Nb4FeS8 (space group #194) | r2SCAN meta-GGA | magnetic moment 0.00 μB per atom
AgSc3N (space group #15) | r2SCAN meta-GGA | magnetic moment 0.00 μB per atom
SbBr3 (space group Pnma) | HSE06+D3 | magnetic moment 0.00 μB per atom
WGa15Zn8O32 (space group #166) | GGA-PBEsol (remark: the magnetic order is undecided) | magnetic moment 0.05 μB per atom